When TaSi3C4 (Amm2) is calculated with PBEsol, the DOS within ~0.4 eV of E$_F$ is 0.275 states/eV per atom.
When Ga$_2$Se$_2$Te (I4$_1$md, #109) is calculated with PBEsol, the computed largest gap near E$_F$ is 1.591 eV and the computed HOMO-LUMO energy gap ΔE$_{HL}$ is 1.591 eV.
We ran r²SCAN on the point defect Ag$_{Mn}^{×}$ in AgMnInTe$_3$ (P1, #1) (supercell size: 36 atoms, reference: pure elements) and found that its formation energy is 1.28 eV.
When the (001) surface plane of Y$_2$GeAs (Cmcm, #63) (d$_{slab}$ = 7.9 Å) is calculated with PBEsol, the work function φ is 3.44 eV.